Calculated properties

Q: What does r2SCAN give for trigonal AgTi (space group No. 164)?
A: The shear modulus is 25 GPa and the Young's modulus is 68 GPa.

Task: estimate the r2SCAN result for tetragonal Al2Ir5NiSc6CsTe2 (space group No. 115).
Answer: surface energy of the lowest termination of the easiest face 0.26 J/m² and work function of the lowest termination of the easiest face 1.20 eV

Task: estimate the PBEsol result for the (061) facet of orthorhombic CdHf (space group No. 63).
Answer: surface energy 1.38 J/m²

Q: What does r2SCAN give for the (100) facet of monoclinic Nb5Sc4CuO20 (space group No. 13)?
A: The adsorption energy of H on an anion is -2.01 eV.

Task: estimate the r2SCAN+U result for the (10-1) facet of monoclinic Al2MnNiBe2O8 (space group No. 11).
Answer: surface energy 1.94 J/m²

Q: What does r2SCAN give for the (01-12) facet of rhombohedral Cu2La2Te (space group No. 166)?
A: The work function is 3.45 eV.

Task: estimate the r2SCAN+U result for monoclinic Mn6BaO12 (space group No. 12).
Answer: largest atomic moment 3.28 μB, magnetisation 0.00 T and lead of parallel spins over the best other order -7 meV per magnetic atom

Q: What does r2SCAN give for the (131) facet of orthorhombic NiCaSi2 (space group No. 63) (ISPIN = 1)?
A: The work function is 3.86 eV.

Task: estimate the r2SCAN result for monoclinic Al4Co2YCa (space group No. 11).
Answer: computed band gap 0.00 eV

Q: What does derived from HSE06, and from the study of doping limits (r2SCAN, against HSE06's band edges) give for tetragonal BeGeAs2 (space group No. 122)?
A: The span between the two doping limits is 1.62 eV.

Task: estimate the r2SCAN+rVV10 result for rhombohedral Ga3Ni4Sb (space group No. 146).
Answer: energy of formation -0.26 eV per atom

Task: estimate the HSE06 result for triclinic ZnPSe2S (space group No. 2).
Answer: computed band gap 3.29 eV